Simulation summary

low-cristobalite SiO2(101) (single-silanol coverage: 4.9 nm⁻²), band of the O-H stretch of weakly hydrogen-bonded OH bonded to Si (2 modes per cell) at the reacting site after the step In-O-H* + HfCl4 → In-O-HfCl3* + HCl (earlier: InMe3 binds at O-H and loses Me as CH4, then H2O replaces the grafted group's Me with OH, releasing CH4 (twice)), supercell cross-section 1.6 nm²
functional: rev-vdW-DF2
remark: the product may have lower forms
avg. bond length (stretching bonds): 0.978 Å